{"compound": "Mg3ZnN", "space_group": "Pm-3m, #221", "method": "r2SCAN", "cell volume per atom [Å³/atom]": 15.3}
{"compound": "Nd3SbTe2", "space_group": "Immm, #71", "system": "O at an interstitial site", "method": "r2SCAN", "remark": "4f moments left out", "binding energy of a single interstitial O atom [eV]": 4.16, "volume change on inserting one O atom [Å^3]": 12.7, "Δμ_tot of the cell upon incorporation of a single O atom [μB]": 0.00}
{"compound": "Li6AuSn", "space_group": "R-3m, #166", "method": "r²SCAN+rVV10", "cell volume per atom [Å³/atom]": 16.4}
{"compound": "Ba2MgSi2O7", "space_group": "P-421m, #113", "method": "r²SCAN+rVV10", "magnetic moment [μB per atom]": 0.00}
{"compound": "RbLaAg2Sb2", "space_group": "P-3m1, #164", "method": "r²SCAN+rVV10", "magnetic moment [μB per atom]": 0.00}
{"compound": "ScNb2Si2", "space_group": "P4/mbm, #127", "method": "r2SCAN", "elastic shear modulus [GPa]": 122, "modulus of elasticity [GPa]": 294}
{"compound": "PbZn11W12O48", "space_group": "C2, #5", "method": "r²SCANh", "ΔEf [eV/atom]": -2.10}
{"compound": "CsCl-type ScPd(211) slab", "method": "r2SCAN", "vacuum work function [eV]": 3.36}